{"compound": "MoSi2-type AlAu2", "space_group": "I4/mmm", "system": "(001) surface, film 4.4 angstroms in thickness", "method": "DFT (LDA)", "remark": "doubtful: it includes the strain energy of another functional's geometry", "γ_surf [J/m^2]": 1.55}
{"compound": "AlCuCo", "space_group": "I4mm", "system": "(100) surface, film 4.3 angstroms in thickness", "method": "DFT-PBE", "D(E) averaged from about 0.2 eV below to about 0.2 eV above EF [states/eV per atom]": 1.348}
{"compound": "TaInS2Se2", "space_group": "P2_1/c", "system": "(001) surface, film 12.7 angstroms in thickness", "method": "DFT-PBEsol", "E_vac − E_VBM [eV]": 5.82}
{"compound": "Co4WTa", "space_group": "P-6m2", "method": "PET-OMat-S (machine-learned potential)", "ΔHf [eV atom⁻¹]": -0.11}
{"compound": "ordered Sc0.6In0.2Al0.2N", "space_group": "R3m", "method": "DFT-PBE", "remark": "doubtful: it includes the strain energy of another functional's geometry", "ΔHf [eV atom⁻¹]": -1.26}
{"compound": "ordered Mg0.125Cd0.125Zn0.75O", "space_group": "Pm", "method": "PBEsol+U", "remark": "doubtful: it includes the strain energy of another functional's geometry", "formation energy referenced to the Pm phases of MgZn3O4 and CdZn3O4 [meV per atom]": 3.820}
{"compound": "MoO3", "space_group": "P4/nmm", "method": "DFT-PBE", "remark": "doubtful", "K0 [GPa]": 70}
{"compound": "fcc Ni", "system": "substitutional indium atom, 12.5% In doping", "method": "revTPSS", "D(E) averaged from about 0.4 eV below to about 0.4 eV above EF [states/eV per atom]": 1.181, "spin polarisation in the vicinity of the Fermi level [%]": -48.11, "largest single-site spin moment (m_max) [Bohr magnetons]": 0.545}
{"compound": "TiSe", "space_group": "P63/mmc", "method": "DFT-PBEsol", "cell length a [Å]": 3.358, "lattice parameter c [Å]": 6.754, "theoretical density [g cm⁻³]": 6.388, "mean nearest-neighbour distance [Å]": 2.571, "minimum interatomic distance [Å]": 2.571, "expt.": "a = 3.572, c = 6.205 Å (NiAs type)"}
{"compound": "Al5GaAs6", "space_group": "Pmm2", "method": "HSE06+D3(BJ)-ATM", "calculated largest gap near EF [eV]": 2.082, "calculated E_gap (HOMO-LUMO) [eV]": 2.082}
{"compound": "Al2InP2As", "space_group": "P3m1", "system": "selenium on the arsenic site, site fraction 1/9", "method": "DFT-PBE", "calculated largest gap near EF [eV]": 1.373, "calculated E_gap (HOMO-LUMO) [eV]": 0.000}
{"compound": "ordered In0.25Ga0.75Te0.5Se0.25S0.25", "system": "free-standing 2D crystal", "method": "DFT-HSE06", "remark": "doubtful", "E_vac − E_VBM [eV]": 5.88}
{"compound": "AlGa2P2As", "space_group": "P3m1", "system": "silicon on the aluminum site, site fraction 1/4", "method": "MACE-MPA-0 (machine-learned potential)", "energy of substitution [eV]": 0.92}
{"compound": "W3Ge2Si4", "space_group": "C2/m", "system": "(001) surface, film 4.5 angstroms in thickness", "method": "DFT-PBEsol", "mean nearest-neighbour distance [Å]": 2.500, "slab thickness between the outermost nuclei [Å]": 3.456, "minimum interatomic distance [Å]": 2.453}
{"compound": "ordered Sn0.375Si0.625", "space_group": "P-43m", "method": "GFN1-xTB (tight binding)", "K0 [GPa]": 73}
{"compound": "Ni2RuSi6", "space_group": "P-3m1", "system": "(10-10) surface, film 10.0 angstroms in thickness", "method": "DFT-PBEsol", "mean nearest-neighbour distance [Å]": 2.315, "slab thickness between the outermost nuclei [Å]": 8.679, "minimum interatomic distance [Å]": 2.223}
{"compound": "BN", "system": "aluminum on the boron site in a sheet, site fraction 1/16", "method": "r²SCAN+rVV10", "remark": "doubtful", "conduction band minimum below the vacuum level [eV]": 1.74}
{"compound": "MoV2TiO10", "space_group": "P4", "system": "nitrogen on the oxygen site (next to 1 Ti), site fraction 1/20", "method": "DFT-PBE", "calculated largest gap near EF [eV]": 0.385, "calculated E_gap (HOMO-LUMO) [eV]": 0.000}
{"compound": "akimotoite (MgSiO3)", "space_group": "R-3", "system": "(0001) surface, 13.7 Å film", "method": "PBEsol+D3", "remark": "doubtful: it includes the strain energy of another functional's geometry", "γ_surf [J/m^2]": 1.71}
{"compound": "Ag4AlGa3O8", "space_group": "R-3m", "method": "DFT-PBEsol", "calculated bandgap [eV]": 0.88}
{"compound": "ZnCdNBr", "space_group": "R3m", "system": "(11-20) surface, film 6.9 angstroms in thickness", "method": "DFT-PBE", "mean nearest-neighbour distance [Å]": 2.139, "slab thickness between the outermost nuclei [Å]": 10.17, "minimum interatomic distance [Å]": 1.950}
{"compound": "NaYBi", "space_group": "I4/mmm", "system": "(100) surface, 9.0 Å film", "method": "DFT-PBE", "D(E) averaged from about 0.2 eV below to about 0.2 eV above EF [states/eV per atom]": 0.846}
{"compound": "ordered Si0.125Ge0.875", "space_group": "P-43m", "method": "GFN1-xTB (tight binding)", "average volume per atom [A^3/atom]": 24.0}
{"compound": "SnSi2", "space_group": "Cm", "system": "P substituting for Si (site 6 of 8), 12.5% P", "method": "LAK", "D(E) averaged from about 0.4 eV below to about 0.4 eV above EF [states/eV per atom]": 0.134}
{"compound": "Cu3Li", "space_group": "I4/mmm", "system": "neutral copper vacancy defect (site 2 of 2), Li-rich limit, 32-atom supercell", "method": "PET-OMat-S (machine-learned potential)", "E_form [eV]": 0.93}
{"compound": "B2 AlFe", "system": "(110) surface, film 8.1 angstroms in thickness", "method": "PET-OMat-S (machine-learned potential)", "γ_surf [J/m^2]": 1.84}
{"compound": "Nb2Ta2BC", "space_group": "P-3m1", "method": "PET-OMAD-S (machine-learned potential)", "average volume per atom [A^3/atom]": 14.1}
{"compound": "Be5O4S", "space_group": "R3m", "system": "selenium on the sulfur site, site fraction 1/4", "method": "MACE-MPA-0 (machine-learned potential)", "energy of substitution [eV]": 1.68}
{"compound": "MgO", "space_group": "Fm-3m", "method": "SCAN", "calculated largest gap near EF [eV]": 5.574, "calculated E_gap (HOMO-LUMO) [eV]": 5.574, "expt.": "band gap 7.8 eV (magnesia)"}
{"compound": "VTaN", "space_group": "P4/nmm", "system": "neutral native nitrogen interstitial, 24 atoms/cell", "method": "DFT-r2SCAN", "D(E) averaged from about 0.4 eV below to about 0.4 eV above EF [states/eV per atom]": 0.401}
{"compound": "stishovite (SiO2)", "space_group": "P42/mnm", "system": "(100) surface, 16.9 Å film", "method": "BKS (force field)", "γ_surf [J/m^2]": 3.05, "expt.": "SiO2 (amorphous): mean surface energy 0.259 J/m² (296 K, surface in air, HF solution calorimetry)"}
{"compound": "HgZnSSe", "space_group": "P3m1", "system": "(11-20) surface, 4.0 Å film", "method": "PW91", "remark": "doubtful: it includes the strain energy of another functional's geometry", "γ_surf [J/m^2]": 0.08}